Calculated properties

Formula	Symmetry	System	Method	Remark	Result
Sc2YAl2N5	R3m	-	GGA-PBEsol	without LO-TO splitting	highest-frequency Γ mode without LO–TO splitting 698 cm⁻¹
Sr₄NaB₃N₆	Im-3m	with the lattice vectors of NaBa₄B₃N₆	DD-RSH-CAM	-	calculated band gap 3.55 eV
Ru₃Nb	P6₃/mmc	-	HSE06 hybrid DFT	-	atomic volume 14.3 A^3/atom
Pt₉CoMn₂	P-3m1	-	PET-OMat-S (machine-learned potential)	not the ground state	lowest optical-branch frequency at the BZ center (negative for an imaginary mode) 63.55 cm⁻¹